Calculated properties

Ca3SnH2 in Cmcm; DFT (r2SCAN) (remark: without LO-TO splitting); maximum zone-center phonon frequency (no LO-TO splitting) 1124 cm^-1